DFT results

Crystal & Symmetry & Case & Method & Remark & Result \\
\hline
TiZr2S6 & Immm & - & DFT (r2SCAN) & - & magnetic moment per atom 0.02 μ_B/atom \\
ScSbSe2Te & - & sheet, +0.5% biaxial strain in its plane & rSCAN & - & strain energy 0.409 meV atom⁻¹; average in-plane stress (tensile positive) 0.508 N/m \\
CrTiHfN3 & P3m1 & +2% biaxial strain parallel to (0001) & LAK & doubtful & magnetic moment per atom 0.30 μ_B/atom \\
Pt2NCl & P-4m2 & - & PET-OMat-S (machine-learned potential) & - & incompressibility 121 GPa \\
K2S3 (potassium trisulfide) & Cmc2_1 & +1.5% biaxial strain parallel to (001) & DFT-PBEsol & - & longest K bond length in the first coordination shell 3.593 Å; strain perpendicular to the (001) plane -1.028 % \\
TiSnSe4 & P3m1 & +1.5% uniaxial strain along [0001] & DFT (LDA) & - & strain energy 0.147 meV atom⁻¹; σ_uniaxial (tensile > 0) 0.393 GPa \\
TiSiC2 & P6_3mc & -0.8% uniaxial deformation along [0001] & DFT-PBEsol & - & unit-cell parameter a 3.233 Å; c 10.21 Å; mass per unit volume 3.593 g cm⁻³; average nearest-neighbor distance ⟨dNN⟩ 1.913 Å; minimum first-shell distance around C 1.875 Å; longest C bond length in the first coordination shell 2.101 Å \\
Al2AsSb & P3m1 & - & MACE-MPA-0 (machine-learned potential) & - & minimum optical phonon frequency ω_min at the Γ point (imaginary modes negative) 64.24 cm-1 \\
HgZnTe2 & P-4m2 & -2.25% uniaxial strain along [110] & Stillinger-Weber (force field) & - & strain energy 1.733 meV atom⁻¹; σ_uniaxial (tensile > 0) -0.784 GPa \\
ordered GaP0.6As0.4 & Cm & using the In5P3As2 cell parameters & DFT-PBEsol & - & average nearest-neighbor distance ⟨dNN⟩ 2.551 Å; mean Ga-site bond distance (CN = 4) 2.582 Å \\
LiAgIn2S4 & I-4 & - & HSE06@PBE & - & calculated lowest direct band-gap energy E_dir 2.328 eV \\
MgLa2O4 & I4/mmm & +0.8% biaxial strain parallel to (001) & PET-OMat-S+D3(BJ) (machine-learned potential) & - & strain energy 1.243 meV atom⁻¹; average in-plane normal stress (+ tensile, − compressive) 1.811 GPa \\
WAl3 & I4/mmm & - & PET-MAD-S 1.6 (machine-learned potential) & without LO-TO splitting & ω_max(Γ) 390 cm-1 \\
B2NAs & R3m & - & PET-MAD-S 1.6 (machine-learned potential) & - & volume 9.8 Å³ per atom \\
ordered Cs0.5Li0.5Se & P6_3/mmc & - & PET-OMat-S (machine-learned potential) & - & volume 33.2 Å³ per atom \\
Cs3BrI2 & I4/mmm & -0.75% biaxial strain parallel to (001) & SevenNet-l3i5 (machine-learned potential) & - & strain energy 0.414 meV atom⁻¹; average in-plane normal stress (+ tensile, − compressive) -0.158 GPa \\
ZrTiO4 & P21/m & at 5 GPa & DFT-PBEsol & - & volume 10.5 Å³ per atom \\
Zn2InAl3O8 & R-3m & +2.4% shear strain between [1-100] and [0001] & mBJ & - & calculated lowest direct band-gap energy E_dir 4.813 eV \\
In4AsN3 & P-43m & - & GFN1-xTB (tight binding) & - & minimum optical phonon frequency ω_min at the Γ point (imaginary modes negative) 47.46 cm-1 \\
ordered ZrS0.5SeTe0.5 & - & 2D slab & optB86b-vdW & doubtful & density of electronic states g(E) within roughly 0.2 eV on either side of the Fermi level 0.101 states/eV per atom \\
SrCd2Sb2 & P-3m1 & - & DFT-PBE & - & heat of formation -0.51 eV atom⁻¹ \\
CoPtAl2 & P4/mmm & using the CoNiAl2 cell parameters & DFT-PBE & - & average nearest-neighbor distance ⟨dNN⟩ 2.457 Å; mean Pt-site bond distance (CN = 8) 2.569 Å \\
Na4CuPdF8 & P-1 & +2.4% biaxial strain parallel to (001) & PBEsol+U & - & magnetic moment per atom 0.07 μ_B/atom \\
Ti2N2O & Cmc2_1 & - & DFT-PBE & - & volume 16.7 Å³ per atom \\
TaTiWMo & Pmmn & - & DFT-PBE & - & density of electronic states g(E) within roughly 0.2 eV on either side of the Fermi level 1.018 states/eV per atom \\
CuAlTi2O6 & R3 & -2% uniaxial deformation along [1-100] & DFT (r2SCAN) & - & volume 9.7 Å³ per atom \\
CrO3 (chromium trioxide) & Ama2 & - & PBE+D3(BJ) & doubtful & orientationally averaged effective hole mass (harmonic average) 2.540 m0 \\
ZrSiGe2 & Pmm2 & - & DFT-PBEsol & - & heat of formation 0.16 eV atom⁻¹ \\
MoSe2 (molybdenum diselenide) & - & 2D slab, strained +1% along both in-plane axes & HSE06@PBE & - & calculated band gap Eg 1.81 eV \\
TiReTe4 & P-6m2 & 0.5 GPa & HSEsol & - & magnetic moment per atom 0.09 μ_B/atom \\
Sc5GaN6 & C2/m & - & DFT-PBEsol & - & mass per unit volume 4.812 g cm⁻³; average nearest-neighbor distance ⟨dNN⟩ 2.196 Å; unit-cell parameter a 16.19 Å; b lattice parameter 3.133 Å; c 5.445 Å; lattice parameter β (conventional cell) 108.9 ° \\
HfWTi2O8 & Cmmm & - & DFT-PBEsol & - & magnetic moment per atom 0.10 μ_B/atom \\